Computed values

Crystal, Space group, Functional, Result
SnTi₂, "P6₃/mmc, hexagonal", r2SCAN, DOS(EF) 0.26 per eV per atom
At₆K₂Ti, "Fm3̄m, cubic", r²SCAN+rVV10, 3p-projected electron count per K site in the occupied bands 6.0; occupied K 3p band centre relative to the VBM -14.11 eV; 3d-projected electron count per Ti site in the occupied bands 2.6; occupied Ti 3d band centre relative to the VBM -2.42 eV; 6p-projected electron count per At site in the occupied bands 5.4; occupied At 6p band centre relative to the VBM -1.89 eV